[RPBE//rev-vdW-DF2] the reaction SiBrCl3* → SiBrCl2* + Cl* on Si-terminated C49-TiSi2(021) (axes a < c < b) (remark: the reactant is unbound in this method, so this means little): reaction barrier measured from the adsorbed reactant = 0.98 eV
[r2SCAN] antipolar orthorhombic (Pbca) ZrO2 doped with 6.25 cat.% Gd, charge-compensated by oxygen vacancies on 1.56% of the O sites, clamped to the polar phase's (111) plane at +3% biaxial strain, in its own lowest orientation, one quasi-random Zr30Gd2O63 cell (remark: not checked against measurements): shortest lattice parameter of the pseudocubic cell = 5.165 Å, intermediate pseudocubic lattice constant = 5.167 Å, longest pseudocubic lattice parameter = 5.339 Å
[r2SCAN+rVV10] wurtzite Al0.67Sc0.33N doped with 8.33% Ga on the cation sites, (0001) film at +3% biaxial strain, one quasi-random Al28Sc16Ga4N48 cell, uniform polarization reversal through the layered hexagonal structure: saddle-point volume per cation site = 21.52 Å3, c/a ratio at the saddle point = 1.305, calculated band gap Eg (at the transition state) = 1.90 eV
[transition-state theory on rev-vdW-DF2//r2SCAN+rVV10] Si(001)-(2×1), otherwise clean, 1 subsurface P atom under the site, reaction SiH3* → SiH2* + H* (decomposition of an adsorbed fragment; the group's H moves to a surface Si atom that is three or more bonds from its site, and its Si atom bonds to a surface Si atom that is two bonds from its site) at the two atoms of one dimer (Si-SiH3 and Si-H), 2.36 nm² cell (remark: r2SCAN+rVV10 missed its lab check on barriers; a bare dimer is flat rather than buckled in some state; a lower path may exist; its electronic state is in doubt): log10 of the rate constant in s⁻¹ at 400 °C = 5.7, log10 of the rate constant in s⁻¹ at 600 °C = 7.3, log10 of the rate constant in s⁻¹ at 800 °C = 8.4, log10 of the rate constant in s⁻¹ at 1000 °C = 9.1
[a collision-limit estimate on PBE0-D3(BJ)] gas-phase reaction [La(SH)3]2 → 2 La(SH)3 (remark: not checked against measurements): log₁₀ of the upper-bound high-pressure-limit rate coefficient in s⁻¹ at 200 °C = -9.6, log₁₀ of the upper-bound high-pressure-limit rate coefficient in s⁻¹ at 300 °C = -4.4, log₁₀ of the upper-bound high-pressure-limit rate coefficient in s⁻¹ at 400 °C = -0.8
[HSE06 on r2SCAN geometries] a-InGaZnO (In:Ga:Zn = 3:1:2), O atom (bonded to 3 In; 3.12 Å from the defect) at an O vacancy (charge 0; the missing O was bonded to 2 In and 1 Ga; nearest metals In at 1.7 Å, In at 1.9 Å, Ga at 2.3 Å, In at 3.3 Å and In at 3.7 Å) (remark: such values missed their lab check; a learned potential made the glass; it may ionize in a larger cell): nuclear quadrupole coupling constant C_Q of ¹⁷O = 6.55 MHz
[rev-vdW-DF2] TS for O penetration into the Ni/Si-terminated NiSi(111) surface, axes b < a < c, 1.3 O atoms/nm², between its most stable site up to 2.15 Å deep and that 2.15 to 4.3 Å deep (remark: the saddle leads to a state with a displaced host atom): Δr_max (host atoms) = 1.64 Å, host deformation energy = 2.71 eV
[r2SCAN+rVV10] clean (110) facet of Mo, reaction Mo(CO)6 → Mo(CO)5* + CO* at a full inhibitor layer of butanal (bound by butanal → C4H7O* + ½ H2; 5.9 per nm²), less one molecule per cell,, 1.54 nm² cell: smaller reactive Mo-C separation at the transition state = 2.51 Å, longer forming-or-breaking Mo-C distance at the TS = 2.91 Å, reacting Mo–Mo distance in the transition state = 5.05 Å
[LDA] a (001) superlattice of perovskite SrTiO3 and BaZrO3, 3 and 1 cation planes in turn, stress-free, space group Pc, pseudocubic axes a ≤ b (remark: not checked against measurements; the cell is polar, so this may be a frozen ferroelectric's response; omits the quantum motion that keeps real SrTiO3 non-polar): point-charge polarization with formal ionic charges = 16.6 μC/cm2
[PBEsol on r2SCAN geometries] Pt (platinum) in Fm-3m, C interstitial at the (111) ISF (remark: not checked against measurements): E_seg at the most favorable fault site, negative for attraction to the fault = -0.194 eV
[B2GP-PLYP-D3(BJ)//ωB97X-D3(BJ)] gas-phase dissociation Se(NHMe)2 → Se(NHMe) + NHMe (remark: not checked against measurements): BDE at 0 K = 2.05 eV
[RPBE on r2SCAN geometries] HfB2 in P6/mmm, interstitial Ru (remark: not checked against measurements; may not be converged with the cell's size; it pushes an atom of B off its site): impurity formation energy of Ru with μ_Ru = E_bulk(Ru) = 9.07 eV
[LAK on r2SCAN geometries] amorphous Ga2O3, O atom (neighbours Ga at 1.90 Å (which has 5 O), Ga at 2.00 Å (5 O), Ga at 2.09 Å (5 O), Ga at 2.16 Å (4 O); 2.52 Å from the defect) at an O vacancy holding one H (charge 0; as H on metal; the missing O was bonded to 3 Ga; nearest metals Ga at 1.9 Å, Ga at 2.0 Å, Ga at 2.4 Å, Ga at 3.4 Å and Ga at 3.6 Å) (remark: a learned potential made the glass; it may ionize in a larger cell; this form is never the stable one in HSE06): atomic s spin population ρs in the PAW sphere = 0.008 electrons, α minus β p-electron population in the atom's PAW sphere = 0.043 electrons
[r2SCAN] β-moly disilicide, interstitial chlorine atom (Cl_i) (remark: may be far off, from a poor partition): Bader charge on Cl for defect charge state q = +1 = -1.28 e, Bader charge on Cl for defect charge state q = -1 = -1.21 e
[r2SCAN-D4//ωB97X-D3(BJ)] NH2⁻ formation via Co atom loss upon electron attachment to gas-phase Co(NH2) (remark: not checked against measurements): 0 K thermochemical threshold energy = 2.24 eV
[HSE06 at r2SCAN's lattice] Si2N2O in Cmc21, O on N's site, charge -1, C1 symmetry: shortest O–Si bond length at the defect = 1.582 Å
[ωB97X-D3(BJ)] gaseous HfF4(PH3)⁺, doublet, in loosely held pieces, cation of: tetrafluoro(phosphine)hafnium: Hf-F distance (min.) = 1.883 Å, distance between the hafnium and phosphorus atoms = 4.303 Å
[rev-vdW-DF2] Al(Me-amd)I adsorbed on Al/Ir-terminated IrAl(110), Me-amd: N,N'-dimethylacetamidinate (remark: some starts fell apart, so it may be short-lived): nearest-neighbour Al_ads–Ir_surf distance = 2.38 Å, nearest-neighbour distance from adsorbate Al to surface Al = 3.16 Å, nearest-neighbour I_ads–Ir_surf distance = 2.80 Å, aluminum–nitrogen bond length in the adsorbate = 1.92 Å, maximum C-N bond length within the adsorbate = 1.45 Å, aluminum–carbon bond length in the adsorbate = 2.33 Å
[RPBE on r2SCAN+rVV10 geometries] single nickel adatom on an unsupported perfect monolayer of h-BN (remark: the same calculation in r2SCAN+rVV10 missed its lab check): binding strength at the deepest site, measured from the isolated atom (positive if bound) = 0.43 eV, energy at the top of the pass-through barrier, relative to the atom far from the sheet = 4.52 eV
[rev-vdW-DF2 on r2SCAN+rVV10 geometries] one Ca atom on free-standing monolayer h-BN with a 21.8° tilt boundary of pentagons and heptagons, with N-N bonds (remark: not checked against measurements): top-to-bottom penetration barrier (Eb) from the as-landed adsorbed state = 3.14 eV, through-sheet diffusion barrier from below, starting at the landing site = 4.07 eV
[HSE06-D3(BJ)//r2SCAN+rVV10] 4H-SiC(0001), with one H on each top Si atom, HfCl4 adsorbed, 0.98 nm² cell (remark: not checked against measurements; on the hexagonally stacked one of this polytype's two terraces): molecular adsorption energy (negative if bound) = -0.53 eV
[r2SCAN+rVV10] MeOH adsorbed on bare rutile TiO2(110), coverage 0.87 per nm², intact: shortest interfacial O-Ti bond, adsorbate O to substrate Ti = 2.15 Å, shortest hydrogen bond (O-H···O), adsorbate H to acceptor = 1.82 Å, largest Δr(O–H) upon adsorption = 0.028 Å, largest Δr(C–O) upon adsorption = 0.017 Å, largest Δr(C–H) upon adsorption = -0.006 Å
[PBEsol on HSE06 geometries] baddeleyite-type hafnium(IV) oxide, interstitial titanium atom (Ti_i), charge -1, spin 1/2, about C1 symmetry, nucleus: O with 4 Hf at 2.12 to 2.24 Å, 4.53 Å from the atom with the most spin (remark: the sign means little, as η is near 1): quadrupolar coupling constant χ of oxygen-17 = -0.52 MHz
[r2SCAN+rVV10] Cu2O(100) slab with 5.6 bridge-bonded OH per nm² (native Cu oxide model), HfCl4 adsorbed, 1.43 nm² cell (remark: not checked against measurements): molecular adsorption energy (negative if bound) = -1.81 eV
[RPBE//r2SCAN+rVV10] Ru(0001) slab with a (2×2) O_hcp adlayer at ¼ ML and 15.9 added F adatoms per nm², reaction HF(g) → F(surface) + 1/2 H2(g), 1.01 nm² cell (remark: r2SCAN+rVV10 missed its lab check; a rebuilt layer, which a real surface needn't reach): integral reaction energy at this coverage, averaged from zero coverage = 0.61 eV
[PBE0-D3(BJ)/SMD//B3LYP-D4 with 12 explicit outer waters] reaction [Ti(OH)4(H2O)2] + HF ⇌ [TiF(OH)3(H2O)2] + H2O in aqueous solution (remark: not checked against measurements, and ωB97M-V/SMD's mean absolute error on binding constants is 1.8 log units): decimal logarithm of the equilibrium constant K at 25 °C = 7.0
[transition-state theory on r2SCAN+rVV10] TiN(100) (clean surface), bis(ethylcyclopentadienyl)ruthenium adsorbed on a full inhibitor layer of HCOOH (bound by HCOOH → CHO2* + ½ H2; 5.6 per nm²), less one molecule per cell,, 1.78 nm² cell, gas at 10 Pa (remark: not checked against measurements; with estimated vibrations): log10 θ_mol,eq (fractional, non-reactive) at 250 °C = -5.8
[PBE0-D3(BJ)//ωB97X-D3(BJ)] gas-phase dissociative electron attachment e⁻ + GeCl3(NEtMe) → GeCl3⁻ + NEtMe (remark: not checked against measurements): 0 K thermochemical threshold energy = -0.85 eV
[RPBE on rescaled r2SCAN geometries] NiAl (nickel monoaluminide) in Pm-3m, one O atom captured by the Ni monovacancy, O next to 4 Al and 1 Ni (remark: not checked against measurements): binding energy Eb between the vacancy and the O interstitial (zero-point vibrations omitted, positive if binding is favourable) = 1.32 eV, vacancy trap binding energy for the oxygen interstitial (attraction positive, r2SCAN ZPVE included) = 1.35 eV
[ωB97M-V//ωB97X-D3(BJ)] gas-phase reaction e + SnOBr2 → SnOBr + Br⁺ + 2e (remark: not checked against measurements): 0 K thermochemical threshold energy = 13.88 eV
[CCSD(T)//ωB97X-D3(BJ)] gaseous V(NH2)2, name: diamidovanadium (remark: not checked against measurements; a ground state's spin is unsure; the ion may have a lower form): AEA = 0.30 eV, E(neutral) − E(anion) at the anion's equilibrium geometry = 0.72 eV
[ωB97M-V//ωB97X-D3(BJ)] gaseous Y(OEt)2, name: diethoxoyttrium (remark: not checked against measurements): AEA = 0.80 eV